DFT results

When Zn at the symmetric [1$\bar{2}$10] tilt grain boundary with (10$\bar{1}$1) boundary plane in hcp Ru (one solute atom per 0.66 nm²) is calculated with DFT-r2SCAN (remark: this method missed its lab check), the minimum segregation energy over all sites, relative to a substitutional site in bulk Ru (negative if bound) is -0.54 eV.
When Ni at the coincidence interface between Ru(0001) and β-Si$_3$N$_4$(0001) (substituting on the most compressed Ru site, one solute atom per 1.58 nm², matched at 25:3 surface cells, rotated by 30°, Si3N4 strained by 2.6% and 2.6%) is calculated with DFT-r2SCAN (remark: not checked against measurements; an idealized interface, with no sites tried inside the Si3N4), the solute segregation energy, referenced to a substitutional site in bulk Ru (negative values favour segregation) is -0.39 eV.
We ran RPBE on Ti segregated to the coincidence interface between Ru(0001) and TiN(001) (one solute atom per 1.01 nm², matched at 16:11 surface cells, rotated by 4.3°, TiN strained by 3.1% and -0.2%) (remark: not checked against measurements; an idealized interface, with no sites tried inside the TiN) and found that its minimum segregation energy over all sites, relative to a substitutional site in bulk Ru (negative if bound) is -0.72 eV.
We ran DFT-r2SCAN on Mo at the coincidence interface of Ru(0001) with Al-terminated α-Al2O3(0001) (substituting for Ru 1.0 Å from the interface plane, one solute atom per 0.76 nm², matched at 3:1 surface cells, rotated by 30°, Al2O3 strained by -1.6% and -1.6%) (remark: not checked against measurements; an idealized interface, with no sites tried inside the Al2O3; the cell's two interfaces act on each other across the thin layer) and found that its solute segregation energy, referenced to a substitutional site in bulk Ru (negative values favour segregation) is -0.09 eV.
When Mo impurity at the coincidence-matched Ru(0001)/bilayer-graphene heterointerface (one solute atom per 0.82 nm², matched at 13:16 surface cells, rotated by 13.9°, graphene strained by -1% and -1%) is calculated with r2SCAN+rVV10 (remark: not checked against measurements; an idealized interface, with no sites tried inside the graphene), the minimum segregation energy over all sites, relative to a substitutional site in bulk Ru (negative if bound) is -0.37 eV.
We ran DFT-r2SCAN on phosphorus segregated at the Ru(0001)∥O-terminated α-quartz SiO$_2$(0001) coincidence interface (one solute atom per 0.82 nm², matched at 13:4 surface cells, rotated by 13.9°, SiO2 strained by -0.9% and -0.9%) (remark: not checked against measurements; an idealized interface, with no sites tried inside the SiO2) and found that its minimum segregation energy over all sites, relative to a substitutional site in bulk Ru (negative if bound) is -2.22 eV.
We ran RPBE on interfacial Al at coincident Ru(0001)/TaN(0001) (WC type, Ta-terminated) (one solute atom per 1.01 nm², matched at 16:13 surface cells, rotated by 13.9°, TaN strained by 2.2% and 2.2%) (remark: not checked against measurements; an idealized interface, with no sites tried inside the TaN) and found that its minimum segregation energy over all sites, relative to a substitutional site in bulk Ru (negative if bound) is -0.30 eV.
When Ti at the coincidence interface of Ru(0001) with N-terminated wurtzite AlN(000-1) (substituting on the most open Ru site, one solute atom per 0.76 nm², matched at 4:3 surface cells, rotated by 30°, AlN strained by 0.5% and 0.5%) is calculated with DFT-r2SCAN (remark: not checked against measurements; an idealized interface, with no sites tried inside the AlN), the solute segregation energy, referenced to a substitutional site in bulk Ru (negative values favour segregation) is -1.77 eV.